DFT results

one NO molecule on a freestanding h-BN monolayer with one hydrogen-passivated nanopore (a six-atom hexagon removed, 6 rim atoms, one H per rim atom) | HSE06-D3(BJ) on r²SCAN+rVV10 geometries (remark: r2SCAN+rVV10 missed its lab check on the few such cases measured; bonds of the sheet break open; the molecule pulls one of the sheet's atoms from its place; one such state, which may not be the lowest) | energy relative to the free gas (dissociated and chemisorbed): -1.43 eV